Calculated properties

When hexagonal TaSi₂(0001) grown on hexagonal CdSe(101̄0) is calculated with r2SCAN+rVV10, the minimum atom–atom distance between film and substrate is 2.63 Å and the interface dipole potential is -0.601 eV.
We ran r2SCAN+rVV10 on tetragonal Mo₂B(101) grown on cubic MgSe(100), coincidence cell 2 and found that its minimum atom–atom distance between film and substrate is 2.43 Å and its interface dipole potential is 0.937 eV.
We ran r2SCAN+rVV10 on cubic NdPt₂(111) grown on trigonal GeO₂(101̄0) and found that its minimum atom–atom distance between film and substrate is 2.32 Å.
When Fm-3m Pt(100) on P-3m1 Sm2O2S(01-11) is calculated with r2SCAN+rVV10, the minimum atom–atom distance between film and substrate is 2.10 Å and the interface dipole potential is 1.95 eV.
When P21/m ZrTe3(001) on R-3m Bi2Te3(0001), fit 2 is calculated with r2SCAN+rVV10, the minimum atom–atom distance between film and substrate is 3.88 Å and the interface dipole potential is -0.0797 eV.
We ran r2SCAN+rVV10 on cubic Ta(111) grown on trigonal La₂O₂S(0001) and found that its minimum atom–atom distance between film and substrate is 2.02 Å and its interface dipole potential is 1.61 eV.
When Pm-3m NiAl(111) on I4/m Ga2Te5(100) is calculated with r2SCAN+rVV10, the minimum atom–atom distance between film and substrate is 2.54 Å and the interface dipole potential is -0.192 eV.
We ran r2SCAN+rVV10 on hexagonal ScB₂(101̄1) grown on cubic Y₃Al₅O₁₂(110) and found that its minimum atom–atom distance between film and substrate is 1.51 Å.
We ran r2SCAN+rVV10 on cubic Nb(110) grown on cubic ZnAl₂O₄(110) and found that its minimum atom–atom distance between film and substrate is 2.16 Å and its interface dipole potential is 0.377 eV.
When P63/mmc AuSn(10-11) on F-43m ScAuSn(100) is calculated with r2SCAN+rVV10, the minimum atom–atom distance between film and substrate is 2.67 Å and the interface dipole potential is 0.637 eV.
When hexagonal BaAg₅(112̄1) grown on tetragonal CaWO₄(001) is calculated with r2SCAN+rVV10, the minimum atom–atom distance between film and substrate is 2.65 Å and the interface dipole potential is -0.184 eV.
When cubic PtSn₂(111) grown on rhombohedral Ca₂AsI(0001) is calculated with r2SCAN+rVV10, the minimum atom–atom distance between film and substrate is 3.68 Å and the interface dipole potential is 0.146 eV.
We ran r2SCAN+rVV10 on cubic YPd₃(111) grown on cubic Mg₂Ge(111) and found that its minimum atom–atom distance between film and substrate is 2.43 Å and its interface dipole potential is 1.28 eV.
We ran r2SCAN+rVV10 on hexagonal Ti(0001) grown on cubic AlP(111)A and found that its minimum atom–atom distance between film and substrate is 2.41 Å and its interface dipole potential is -0.110 eV.
When P4/mbm Nb3Si2(110) on R3m GeTe(11-20) is calculated with r2SCAN+rVV10, the minimum atom–atom distance between film and substrate is 2.46 Å and the interface dipole potential is -0.0182 eV.
We ran r2SCAN+rVV10 on cubic Pd₃Sn(100) grown on cubic SrO(100) and found that its minimum atom–atom distance between film and substrate is 2.33 Å and its interface dipole potential is 2.45 eV.
We ran r2SCAN+rVV10 on cubic Al(100) grown on rhombohedral LiCoO₂(101̄4), coincidence cell 2 and found that its minimum atom–atom distance between film and substrate is 1.83 Å and its interface dipole potential is 0.911 eV.
When tetragonal PbF₄(001) grown on cubic InP(100) is calculated with r2SCAN+rVV10, the minimum atom–atom distance between film and substrate is 1.72 Å.
When P-6m2 WC(10-10) on R-3m GaGeTe(0001) is calculated with r2SCAN+rVV10, the minimum atom–atom distance between film and substrate is 3.21 Å and the interface dipole potential is 0.654 eV.
We ran r2SCAN+rVV10 on cubic Cu(100) grown on monoclinic ScNbO₄(010) and found that its minimum atom–atom distance between film and substrate is 2.06 Å and its interface dipole potential is 0.819 eV.
When Cmcm TiSi2(001) on I-42d CdGeAs2(110) is calculated with r2SCAN+rVV10, the minimum atom–atom distance between film and substrate is 2.30 Å and the interface dipole potential is 0.117 eV.
We ran r2SCAN+rVV10 on I4/mmm WSi2(001) on Pmc21 AlGaN2(010) [wurtzite (10-10)] and found that its minimum atom–atom distance between film and substrate is 1.79 Å and its interface dipole potential is 0.569 eV.
We ran r2SCAN+rVV10 on hexagonal NbN(101̄0) grown on rhombohedral CdCN₂(112̄0), coincidence cell 2 and found that its minimum atom–atom distance between film and substrate is 2.29 Å and its interface dipole potential is 0.833 eV.
When Pm-3n Nb3Ge(111) on Fm-3m Na2S(111) is calculated with r2SCAN+rVV10, the minimum atom–atom distance between film and substrate is 2.66 Å and the interface dipole potential is 2.49 eV.
We ran r2SCAN+rVV10 on hexagonal TaSi₂(0001) grown on trigonal La₂O₃(0001) and found that its minimum atom–atom distance between film and substrate is 2.00 Å and its interface dipole potential is 1.31 eV.
When P21/m HfTe3(001) on Cmce BaB2Se6(001) is calculated with r2SCAN+rVV10, the minimum atom–atom distance between film and substrate is 3.67 Å and the interface dipole potential is -0.118 eV.
We ran r2SCAN+rVV10 on cubic Si(100) grown on SiC(100) (F4̄3m), coincidence cell 2 and found that its minimum atom–atom distance between film and substrate is 1.86 Å.
When cubic Au(110) grown on monoclinic Ba₃As₁₄(010) is calculated with r2SCAN+rVV10, the minimum atom–atom distance between film and substrate is 2.51 Å and the interface dipole potential is 0.457 eV.
We ran r2SCAN+rVV10 on hexagonal Ti₃Al(0001) grown on orthorhombic SnWO₄(010) and found that its minimum atom–atom distance between film and substrate is 1.91 Å and its interface dipole potential is 0.640 eV.
We ran r2SCAN+rVV10 on cubic Pt(100) grown on cubic KNiF₃(100) and found that its minimum atom–atom distance between film and substrate is 2.57 Å and its interface dipole potential is 0.568 eV.
We ran r2SCAN+rVV10 on hexagonal Co(0001) grown on cubic CdSe(110) and found that its minimum atom–atom distance between film and substrate is 2.41 Å and its interface dipole potential is 0.617 eV.
When cubic Pd(110) grown on monoclinic Sr₂B₂O₅(001) is calculated with r2SCAN+rVV10, the minimum atom–atom distance between film and substrate is 2.14 Å and the interface dipole potential is 2.10 eV.